Calculated properties

At the vdW-DF2 level, octafluorocyclobutane adsorbed on bare Pd(111) (coverage 0.95 per nm², intact) (remark: the same calculation in r2SCAN+rVV10 missed its lab check) shows an E_slab+ads − E_slab − E_ads,free of -0.34 eV. At the rev-vdW-DF2//r2SCAN+rVV10 level, CH4 on H-terminated GaN(0001) with 0.75 ML H relative to the top-layer Ga atoms (coverage 0.95 per nm², intact) (remark: not checked against measurements; the slab has an unscreened polarization field) shows an E_slab+ads − E_slab − E_ads,free of -0.25 eV. At the harmonic transition-state theory on optB88-vdW//rev-vdW-DF2 level, the reaction Ru(acac)3* + O* → Ru(CH3C(O)CHC(CH2)O)(acac)2* + OH* on Ru(0001) precovered with 5.0 O per nm² (1.59 nm² cell, acac: acetylacetonate) (remark: the same calculation in rev-vdW-DF2 missed its lab check on clean surfaces' barriers; may be too fast, as any rise to the separated fragments isn't counted) shows a log10 of the forward rate constant in s⁻¹ at 200 °C, per site at unit coverages of 3.3, a log10 of the forward rate constant in s⁻¹ at 300 °C, per site at unit coverages of 5.0 and a log10 of the forward rate constant in s⁻¹ at 400 °C, per site at unit coverages of 6.1. According to LAK on r2SCAN geometries, an O atom (bonded to 3 Ga at 1.84 to 2.03 Å) (the lower in coupling of 2 such) in amorphous oxide of In and Ga in the atomic ratio 1:5 (defect-free, quenched sample 3) (remark: such values missed their lab check; a learned potential made the glass) has a ¹⁷O QCC (C_Q) of 4.35 MHz. At the PBEsol on HSE06 geometries level, Co on Ge's site in diamond-cubic Ge (Fd-3m) (at the measured lattice, charge -2, spin 3/2, about Td symmetry) shows a net spin magnetization summed over all Co sites of 1.72 electrons and a net spin magnetization summed over all Ge sites of 1.28 electrons. At the r2SCAN on HSE06 geometries level, an Al–Cu defect pair (AlZn–CuZn) in wurtzite ZnO (P6_3mc) (charge +1, spin 1/2, about Cs symmetry, nucleus: O with 1 Cu at 1.93 Å and 3 Zn at 1.97 to 1.99 Å, 1.93 Å from the atom with the most spin, mean of 2 alike) shows a ¹⁷O C_Q of -1.25 MHz and a net spin within the atom's Voronoi cell of 0.073 electrons. According to transition-state theory with Eckart tunneling on ωB97M-V//ωB97X-D3(BJ), the gas-phase abstraction Rh(EtCp)(chd) + Br → Rh(cyclo[CH2CHCHCHCHCH])(EtCp) + HBr (chd: 1,3-cyclohexadiene) (remark: not checked against measurements; overstated, as the saddle lies below the reactants) has a log10 of the reaction efficiency k/k_coll at 100 °C in the high-pressure limit of -1.9, a log10 of the reaction efficiency k/k_coll at 200 °C in the high-pressure limit of -2.1, a log10 of the reaction efficiency k/k_coll at 300 °C in the high-pressure limit of -2.2 and a log10 of the reaction efficiency k/k_coll at 400 °C in the high-pressure limit of -2.3. According to r2SCAN+rVV10//rev-vdW-DF2, the conversion of adsorbed CH3OH to adsorbed CH2OH plus adsorbed hydrogen on Ir(211) covered beforehand by 1.6 hfac per nm² (1.82 nm² cell, hfac: hexafluoroacetylacetonate) (remark: the same calculation in rev-vdW-DF2 missed its lab check on clean surfaces' barriers; the clean surface's cell may differ in width) has a change in transition-state energy from the clean surface, with both energies relative to the gas of -0.52 eV.